First-principles data

C4H24Cl2N8NiO8S4 [No. 2] by revPBE0 => theoretical bandgap energy 5.83 eV
Al2Mg2Se5 [No. 164], at p = 1 GPa by DD-RSH-CAM => theoretical bandgap energy 2.63 eV
I3Np [No. 176] by hybrid DFT (HSE06) => theoretical bandgap energy 2.91 eV
CuLaPdZn [No. 160], biaxially strained by -0.5% in the (0001) plane by mBEEF => theoretical bandgap energy 0.00 eV
F2H3NOPbS [No. 2], at p = 0.5 GPa by HISS+SOC => theoretical bandgap energy 6.28 eV
LiNaSe6Ta2 [No. 38] by HSE06@PBE => theoretical bandgap energy 1.90 eV
Pb4SSeTe2 [No. 74], ordering with Imma symmetry, 46% of pairs unlike by hybrid DFT (HSE06) => theoretical bandgap energy 0.97 eV
NaSbZn [No. 129] by DFT (r2SCAN) => theoretical bandgap energy 0.00 eV